First-principles data

Crystal & Theory & Remark & Bond cleavage energy at 0 K [eV] \\
\hline
the gas-phase dissociation Mo(CO)(PF3) → Mo(PF3) + CO & B2GP-PLYP-D3(BJ)//ωB97X-D3(BJ) & not checked against measurements; a ground state's spin is unsure & 2.11 \\